Simulation summary

At the LAK level, InAl2BN4 [Pm] (on the lattice of GaAl2BN4) shows a computed smallest direct gap of 3.363 eV.
Measurements on unstrained AgBr (Fm-3m) find an electron mass of 0.287 m_e (polaron). At the PW91 level, rocksalt AgBr (-1% biaxial strain in the (111) plane) shows an electron effective mass of 0.19 electron masses.
At the LDA level, ordered In0.5Ga0.5P0.75Sb0.25 [Amm2] (-1.6% uniaxial strain along [100]) shows an energy relative to the unstrained cell of 1.940 meV/atom and a uniaxial stress, positive in tension of -1.604 GPa.
At the PW91 level, ordered IrNiGe0.5Si1.5 [Pm] shows a volume of 14 Å³ per atom.
According to GGA-PBEsol, CdHgZnTe3 (cadmium mercury zinc telluride) [P3m1] has a volume of 32 Å³ per atom.
At the HSE level, a two-dimensional (2D) nanosheet of GeSe shows a computed smallest direct gap of 1.258 eV.
At the r²SCAN level, FeB2O4 [C2/c] shows a magnetic moment of 0.0 μB per atom.
At the GGA-PBEsol level, TiBi2AlO6 (titanium bismuth aluminum oxide) [R3] shows a volume of 12 Å³ per atom.
At the r²SCAN level, Hf2CN [C2/m] shows a volume of 12 Å³ per atom.
According to r²SCAN, ordered PtS0.5Se1.5 [P-3m1] (P-3m1 order with 12% unlike pairs) (remark: doubtful: it includes the strain energy of another functional's geometry) has an energy relative to the P-3m1 order with 25% unlike pairs of -0.822 meV/atom.
At the HSE06@PBE level, ZrSn4S10 [P-3m1] shows a computed smallest direct gap of 2.364 eV.
As measured, SnS2 (P-3m1) has a band gap of 2.1 eV (n-type). At the GW (G0W0@PBE) level, berndtite (SnS2) [P-3m1] (+4.5% shear strain between [11-20] and [1-100]) shows a computed band gap of 1.8 eV.
According to LDA, SrAg2Si2 (strontium silver silicide) [I4/mmm] has a formation energy of -0.4 eV per atom.
At the PET-OMAD-S (machine-learned potential) level, ordered Hf0.5Ti0.5O2 [I-4m2] (-1% uniaxial strain along [001]) (remark: without LO-TO splitting) shows a highest zone-center phonon of 667 cm⁻¹.
According to r2SCAN+D3(BJ), WMoS3Se [P3m1] (+1.2% biaxial strain in the (0001) plane) has a volume of 19 Å³ per atom.
According to PW91, LiC (lithium carbide) [Immm] has a computed band gap of 3.3 eV.